Q: What does DD-PBE0 give for low-density a-InGaZnO4 containing one V_O, ρ = 4.75 g cm⁻³ (average of all samples) (remark: a learned potential made the glass; not checked against measurements)?
A: The percolation barrier for migration, referenced to the deepest site, charge +2 is 1.69 eV.

Q: What does r²SCAN give for interstitial hydrogen in amorphous indium gallium zinc oxide (In:Ga:Zn = 2:1:2) (model 5 (161 atoms/cell)) (remark: a learned potential made the glass; the activation energy is too high, to judge by measurements)?
A: The percolation barrier for migration, referenced to the deepest site, charge +1 is 1.50 eV.

Task: estimate the HISS result for interstitial hydrogen in amorphous indium gallium zinc oxide (In:Ga:Zn = 2:1:3) (average of all samples) (remark: a learned potential made the glass; the activation energy is too high, to judge by measurements).
Answer: percolation barrier for migration, referenced to the deepest site, charge +1 1.46 eV

Task: estimate the DD-PBE0 result for amorphous gallium zinc oxide (Ga:Zn = 5:1 in atomic ratio) with interstitial hydrogen (model 8 (174 atoms/cell)) (remark: a learned potential made the glass; the activation energy is too high, to judge by measurements).
Answer: percolation barrier for migration, referenced to the deepest site, charge +1 1.43 eV

Task: estimate the HSE06 result for V_O defect in amorphous Ga2O3 (model 4 (180 atoms/cell)) (remark: a learned potential made the glass; not checked against measurements; corrected for the glass's own relaxation; a lower path may be missing).
Answer: percolation barrier for migration, referenced to the deepest site, charge +2 1.62 eV

Task: estimate the HSE06 (relaxed in HSE06) result for V_O in amorphous In-Ga-Zn-O (In:Ga:Zn = 5:1:6 at. ratio) (model 4 (162 atoms/cell)) (remark: a learned potential made the glass; not checked against measurements).
Answer: percolation barrier for migration, referenced to the deepest site, charge +2 1.29 eV

Task: estimate the HSE06 (relaxed in HSE06) result for interstitial H in amorphous In-Zn oxide (In:Zn = 1:3) (153-atom sample no. 1) (remark: a learned potential made the glass; the activation energy is too high, to judge by measurements).
Answer: percolation barrier for migration, referenced to the deepest site, charge +1 1.23 eV

Q: What does HSE06 (relaxed in HSE06) give for amorphous indium zinc oxide (In:Zn = 1:2 in atomic ratio) with interstitial hydrogen (model 6 (156 atoms/cell)) (remark: a learned potential made the glass; the activation energy is too high, to judge by measurements)?
A: The percolation barrier for migration, referenced to the deepest site, charge +1 is 1.36 eV.

Task: estimate the HISS result for interstitial H in amorphous In-Sn-Zn oxide (In:Sn:Zn = 3:1:2) (145-atom sample no. 4) (remark: a learned potential made the glass; the activation energy is too high, to judge by measurements).
Answer: percolation barrier for migration, referenced to the deepest site, charge +1 1.15 eV

Task: estimate the HSE06 result for amorphous indium gallium oxide (In:Ga = 1:2 in atomic ratio) with interstitial hydrogen (model 6 (180 atoms/cell)) (remark: a learned potential made the glass; the activation energy is too high, to judge by measurements).
Answer: percolation barrier for migration, referenced to the deepest site, charge +1 1.25 eV

Q: What does HSE06 (relaxed in HSE06) give for an O vacancy in amorphous In-Ga-Zn oxide (In:Ga:Zn = 1:3:2) (mean over samples) (remark: a learned potential made the glass; not checked against measurements)?
A: The percolation barrier for migration, referenced to the deepest site, charge +2 is 1.62 eV.

Q: What does r²SCAN give for V_O defect in amorphous In2O3 (model 4 (180 atoms/cell)) (remark: a learned potential made the glass; not checked against measurements)?
A: The percolation barrier for migration, referenced to the deepest site, charge +2 is 0.94 eV.

Task: estimate the r²SCAN result for interstitial H in amorphous In-Ga oxide (In:Ga = 2:1) (180-atom sample no. 2) (remark: a learned potential made the glass; the activation energy is too high, to judge by measurements).
Answer: percolation barrier for migration, referenced to the deepest site, charge +1 1.26 eV

Task: estimate the HSE06 result for an O vacancy in amorphous In-Ga-Zn oxide (In:Ga:Zn = 2:3:1) (174-atom sample no. 3) (remark: a learned potential made the glass; not checked against measurements).
Answer: percolation barrier for migration, referenced to the deepest site, charge +2 1.51 eV

Task: estimate the HSE06 (relaxed in HSE06) result for an O vacancy in amorphous In-Zn oxide (In:Zn = 5:1) (174-atom sample no. 3) (remark: a learned potential made the glass; not checked against measurements; corrected for the glass's own relaxation).
Answer: percolation barrier for migration, referenced to the deepest site, charge +2 1.42 eV

Q: What does DD-PBE0 give for oxygen vacancy (V_O) in amorphous gallium zinc oxide with Ga:Zn = 1:1 (model 4 (162 atoms/cell)) (remark: a learned potential made the glass; not checked against measurements; corrected for the glass's own relaxation)?
A: The percolation barrier for migration, referenced to the deepest site, charge +2 is 2.06 eV.

Task: estimate the DD-PBE0 result for interstitial hydrogen in amorphous indium gallium zinc oxide (In:Ga:Zn = 3:1:1) (model 6 (168 atoms/cell)) (remark: a learned potential made the glass; the activation energy is too high, to judge by measurements).
Answer: percolation barrier for migration, referenced to the deepest site, charge +1 1.45 eV

Task: estimate the HISS result for an O vacancy in amorphous In-Zn oxide (In:Zn = 1:1) (mean over samples) (remark: a learned potential made the glass; not checked against measurements).
Answer: percolation barrier for migration, referenced to the deepest site, charge +2 1.42 eV

Q: What does HSE06 (relaxed in HSE06) give for V_O in amorphous In-Ga-Zn-O (In:Ga:Zn = 1:4:1 at. ratio) (model 6 (174 atoms/cell)) (remark: a learned potential made the glass; not checked against measurements; the highest saddle's energy is only estimated)?
A: The percolation barrier for migration, referenced to the deepest site, charge +2 is 1.70 eV.

Task: estimate the r²SCAN result for interstitial H in amorphous In-Ga-Zn oxide (In:Ga:Zn = 5:1:3) (168-atom sample no. 1) (remark: a learned potential made the glass; the activation energy is too high, to judge by measurements).
Answer: percolation barrier for migration, referenced to the deepest site, charge +1 1.18 eV

Task: estimate the DD-PBE0 result for an O vacancy in amorphous In-Ga oxide (In:Ga = 3:1) (180-atom sample no. 4) (remark: a learned potential made the glass; not checked against measurements; the highest saddle's energy is only estimated; corrected for the glass's own relaxation; a lower path may be missing).
Answer: percolation barrier for migration, referenced to the deepest site, charge +2 1.09 eV

Task: estimate the HISS result for interstitial hydrogen in amorphous indium gallium zinc oxide (In:Ga:Zn = 4:2:3) (model 3 (168 atoms/cell)) (remark: a learned potential made the glass; the activation energy is too high, to judge by measurements; corrected for the glass's own relaxation).
Answer: percolation barrier for migration, referenced to the deepest site, charge +1 1.51 eV

Q: What does HSE06 give for V_O in amorphous In-Ga-Zn-O (In:Ga:Zn = 1:1:2 at. ratio) (average of all samples) (remark: a learned potential made the glass; not checked against measurements)?
A: The percolation barrier for migration, referenced to the deepest site, charge +2 is 1.32 eV.

Q: What does HISS give for amorphous gallium zinc oxide (Ga:Zn = 1:2 in atomic ratio) with interstitial hydrogen (model 6 (156 atoms/cell)) (remark: a learned potential made the glass; the activation energy is too high, to judge by measurements; a lower path may be missing)?
A: The percolation barrier for migration, referenced to the deepest site, charge +1 is 1.41 eV.

Q: What does HISS give for interstitial hydrogen in amorphous indium gallium zinc oxide (In:Ga:Zn = 3:1:2) (model 2 (168 atoms/cell)) (remark: a learned potential made the glass; the activation energy is too high, to judge by measurements; the highest saddle's energy is only estimated)?
A: The percolation barrier for migration, referenced to the deepest site, charge +1 is 1.42 eV.

Q: What does HSE06 (relaxed in HSE06) give for amorphous gallium zinc oxide (Ga:Zn = 1:5 in atomic ratio) with interstitial hydrogen (average of all samples) (remark: a learned potential made the glass; the activation energy is too high, to judge by measurements)?
A: The percolation barrier for migration, referenced to the deepest site, charge +1 is 1.29 eV.

Task: estimate the HSE06 (relaxed in HSE06) result for interstitial hydrogen in amorphous indium gallium zinc oxide (In:Ga:Zn = 1:1:4) (average of all samples) (remark: a learned potential made the glass; the activation energy is too high, to judge by measurements).
Answer: percolation barrier for migration, referenced to the deepest site, charge +1 1.29 eV

Q: What does HISS give for V_O in amorphous In-Ga-Zn-O (In:Ga:Zn = 2:1:1 at. ratio) (model 2 (171 atoms/cell)) (remark: a learned potential made the glass; not checked against measurements; corrected for the glass's own relaxation)?
A: The percolation barrier for migration, referenced to the deepest site, charge +2 is 1.04 eV.

Q: What does HISS give for interstitial hydrogen in amorphous indium gallium zinc oxide (In:Ga:Zn = 2:2:1) (model 7 (168 atoms/cell)) (remark: a learned potential made the glass; the activation energy is too high, to judge by measurements)?
A: The percolation barrier for migration, referenced to the deepest site, charge +1 is 1.45 eV.

Q: What does DD-PBE0 give for amorphous indium gallium oxide (In:Ga = 1:1 in atomic ratio) with interstitial hydrogen (model 4 (180 atoms/cell)) (remark: a learned potential made the glass; the activation energy is too high, to judge by measurements)?
A: The percolation barrier for migration, referenced to the deepest site, charge +1 is 1.53 eV.

Task: estimate the HSE06 result for an O vacancy in amorphous In-Ga oxide (In:Ga = 1:5) (mean over samples) (remark: a learned potential made the glass; not checked against measurements).
Answer: percolation barrier for migration, referenced to the deepest site, charge +2 1.57 eV

Q: What does HSE06 (relaxed in HSE06) give for amorphous gallium zinc oxide (Ga:Zn = 2:1 in atomic ratio) with interstitial hydrogen (model 2 (168 atoms/cell)) (remark: a learned potential made the glass; the activation energy is too high, to judge by measurements)?
A: The percolation barrier for migration, referenced to the deepest site, charge +1 is 1.19 eV.